Calculated properties

crystal, symmetry, case, functional, remark, result, measured
CmCl3, P63/m, "(0001) surface, 4.1 Å film", PBEsol+U, -, surface energy σ 0.12 J m⁻², -
In3BiSe, #11, -, DFT-r2SCAN, -, cell volume per atom 31.0 Å^3/atom, -
FeCo3Pt, #11, -, PBEsol+DMFT, -, largest persistent d-electron local moment in the paramagnet 2.391 μB; max. instantaneous d moment 2.698 μB, -
Cs2AgGaCl6, #225, "(110) slab, 7.2 Å slab", DFT-PBEsol, -, CBM depth below vacuum 4.50 eV, -
ZrAuZn2, #225, -, r²SCAN+SOC, -, E_form -0.34 eV per atom, -
TiZr2TaSe8, P2/m, -, vdW-DF2, -, cell volume per atom 26.8 Å^3/atom, -
Nb5SnGe2, #69, "neutral niobium on the tin site (NbSn), relative to the pure elements, supercell of 32 atoms", DFT-r2SCAN, -, E_f 2.10 eV, -
La3CoGa3Ge2, #189, "(10-10) slab, 18.6 Å slab", DFT-PBEsol, -, surface energy σ 0.97 J m⁻², -
B5N3PAs, #44, "neutral phosphorus on the arsenic site (PAs), simulation box of 50 atoms", CAM-B3LYP, -, calculated largest gap near E_F 4.583 eV; calculated gap between the highest occupied and lowest unoccupied levels 4.583 eV, -
FrNa2P, #59, -, DFT-HSE06, -, calculated E_g (direct) 0.694 eV, -
ilmenite-type ZnGeO3, #148, "cobalt substituting for germanium (CoGe), 1 out of 8", DFT-PBEsol, doubtful, substitution energy 2.70 eV, -
Y2NiZn, #225, "(110) slab, 7.3 Å slab", DFT-HSE06, -, DOS within ~0.2 eV of E_F 0.694 states/eV per atom, -
Sc3UCo6Ge2, #156, -, DFT-HSE06, -, cell volume per atom 13.8 Å^3/atom, -
LaRh3In4, #229, -, LDA (VWN), -, DOS within ~0.4 eV of E_F 1.195 states/eV per atom, -
low-pressure Mg3BN3, -, "tantalum substituting for magnesium (TaMg) (3-fold site), 1 out of 24", r²SCAN+rVV10, "doubtful: the moment doesn't fit the electron count, so bands are partly filled on this k-mesh", net magnetic moment of the simulation cell (spin only) 2 μB; highest spin moment of any atom 0.686 μB, -
HgTeCl, P-1, -, PET-OMAD-S+D3(BJ) (machine-learned potential), -, cell volume per atom 28.7 Å^3/atom, -
AgCuInGaSe4, #82, -, DFT-HSE06, -, calculated largest gap near E_F 1.043 eV; calculated gap between the highest occupied and lowest unoccupied levels 1.043 eV, -
BaHfAs2, #166, "(11-20) slab, 10.0 Å slab", HISS+SOC, doubtful, calculated band-gap energy 0.27 eV, -
Ta2O5, #65, "arsenic substituting for tantalum (AsTa), 1 out of 12", DFT-HSE06, -, calculated largest gap near E_F 3.749 eV; calculated gap between the highest occupied and lowest unoccupied levels 3.749 eV, Ta2O5 (phase not stated): band gap 4.0 eV (n-type)
Sc3InO2, #59, -, DFT-HSE06, -, DOS within ~0.4 eV of E_F 0.235 states/eV per atom, -
In3Ga3Al2P8, #25, -, DFT-PBEsol, -, calculated largest gap near E_F 1.266 eV; calculated gap between the highest occupied and lowest unoccupied levels 1.266 eV, -
Hf3FePt12, #123, "neutral hafnium vacancy (VHf) (site 1 of 2), simulation box of 32 atoms", rMS-RPBEl, -, DOS within ~0.4 eV of E_F 0.621 states/eV per atom; spin polarization near the Fermi level -8.54 %; net magnetic moment of the simulation cell (spin only) 9.816 μB; highest spin moment of any atom 3.585 μB, -
Sn2ZnO3, Pmn21, "neutral O vacancy (next to 2 Sn and 1 Zn), 24-atom cell", vdW-DF-C09, -, calculated largest gap near E_F 0.820 eV; calculated gap between the highest occupied and lowest unoccupied levels 0.820 eV, -
Hg5Zn2Te7, #22, "indium substituting for mercury (InHg) (site 1 of 3), 1 out of 10", DFT-HSE06, -, calculated gap between the highest occupied and lowest unoccupied levels 0.000 eV, -